Simulation summary

HF-aided water scission of the Si-O bond in Si(OH)3-OH, in the aqueous phase, plus 3 explicit H2O, etchant conc. 1 M, proceeding associatively by ωB97M-V/C-PCM//B3LYP-D4 (remark: this method missed its lab check) => Gibbs energy barrier at 25 °C (largest rise from the reactants or any minimum reached first) 85.7 kJ/mol, log10 of the Eyring rate per bond in s⁻¹ (25 °C, 1 mol/L of etchant) -2.2
gaseous Hf(NMe2)3(O2CH)⁺, doublet, cation of: tris(dimethylamido)(formato)hafnium by ωB97X-D3(BJ) => highest Hirshfeld spin population on one dimethylamido ligand 0.92, Hirshfeld spin population on the formato ligand 0.00
amorphous In-Ga-Zn-O (In:Ga:Zn = 2:2:1), O atom (neighbours Ga at 1.81 Å (which has 4 O), Zn at 2.00 Å (5 O), In at 2.15 Å (6 O), In at 2.51 Å (6 O)), no defects, quench #8, broadening = 1 eV, energy calibrated to expt. ZnO peak by r2SCAN with a full core hole (remark: such values missed their lab check; a learned potential made the glass) => onset of the O K-edge absorption (where the cross-section reaches 0.25 Mb) 532.09 eV, centroid of the O K-edge absorption (over 528 to 548 eV) 538.73 eV, peak energy of the O K-edge absorption (1st of 3 peaks) 534.5 eV, peak energy of the O K-edge absorption (2nd of 3 peaks) 538.4 eV, peak energy of the O K-edge absorption (3rd of 3 peaks) 542.0 eV
isolated slab with 6 metal-atom layers built from bulk P21/c Hf0.5Zr0.5O2 in the (-111) orientation, Hf and Zr on alternating cation planes, unpassivated surfaces, 1 Zn_Hf and 1 V_O per 44 Å² supercell, dopants in the next-to-outermost cation layer by LDA on r2SCAN+rVV10 geometries (remark: not checked against measurements) => solution energy (taking up wurtzite ZnO and giving off monoclinic HfO2) 1.821 eV per Zn, change on doping in the vacuum-level step (face near the dopants minus far face) -0.04 eV